Simulation summary

crystal & space group & system & theory & remark & substitution energy E$_{sub}$ [eV] \\
\hline
Sn3Ge7Si2 & Cm & As substituting for Ge (site 3 of 7), 1 in 21 & optB88-vdW & doubtful: it includes the strain energy of another functional's geometry & 0.34 \\
Pb$_{5}$Se$_{2}$Te$_{3}$ & C2/m, monoclinic & In at the Pb position (InPb) (next to 6 Se), 1 in 15 & hybrid DFT (HSE06) & doubtful: it includes the strain energy of another functional's geometry & 0.72 \\
MgZrPtAg & F$\bar{4}$3m, cubic & Ti at the Zr position (TiZr), 1 in 8 & BEEF-vdW & doubtful: it includes the strain energy of another functional's geometry & 0.44 \\
Hf$_{3}$NbAl$_{8}$ & Cm, monoclinic & Ga at the Al position (GaAl) (site 2 of 4), 1 in 24 & PET-MAD-S 1.6 (machine-learned potential) & - & 0.13 \\
Ga$_{5}$AlN$_{5}$As & Cm, monoclinic & C at the N position (CN) (site 3 of 5), 1 in 15 & SevenNet-l3i5 (machine-learned potential) & - & 1.27 \\
In$_{4}$Ga$_{3}$Sb$_{7}$ & R3, rhombohedral & Te at the Sb position (TeSb) (site 2 of 3), 1 in 14 & DFT (r2SCAN) & doubtful & -0.04 \\
wurtz-stannite MgCu$_{2}$SiS$_{4}$ & - & Pd at the Si position (PdSi), 1 in 4 & DFT-PBEsol & - & 2.77 \\
TiO & Pm, monoclinic & N at the O position (NO) (site 1 of 9), 1 in 18 & DFT (r2SCAN) & - & 1.84 \\
MgZn3O4 & Cmmm & Cd substituting for Zn (site 2 of 2), 1 in 12 & DFT (r2SCAN) & - & 1.30 \\
FeCr$_{2}$Te$_{4}$ & C2/m, monoclinic & Sb at the Te position (SbTe) (5-fold site), 1 in 16 & hybrid DFT (HSE06) & doubtful: it includes the strain energy of another functional's geometry & 0.97 \\
Be$_{2}$HgZnTe$_{4}$ & P3m1, trigonal & Bi at the Te position (BiTe) (next to 1 Be and 3 Zn), 1 in 16 & DFT-PBEsol & - & 1.62 \\
Ge$_{7}$S$_{2}$SeTe$_{4}$ & Cm, monoclinic & Bi at the Te position (BiTe) (site 4 of 4), 1 in 12 & DFT (r2SCAN) & doubtful: it relaxed to a cell whose proportions differ from the given one's by over 8% & 1.43 \\
AuCu$_{3}$ & Pmmm, orthorhombic & Pd at the Au position (PdAu), 1 in 8 & BEEF-vdW & doubtful: it includes the strain energy of another functional's geometry & -0.38 \\
Nb$_{3}$Au$_{2}$ & I4/mmm, tetragonal & Y at the Au position (YAu), 1 in 10 & r2SCAN+SOC & - & 0.69 \\
MoNb2CN2 & P3m1, trigonal & antimony incorporated on the niobium sublattice (next to 3 C and 3 N), 1-in-8 replacement & r2SCAN-L & doubtful: it includes the strain energy of another functional's geometry & 5.18 \\
La$_{2}$PtAs$_{2}$ & P6$_{3}$/mmc, hexagonal & P at the As position (PAs) (6-fold site), 1 in 12 & DFT-PBEsol & - & -0.03 \\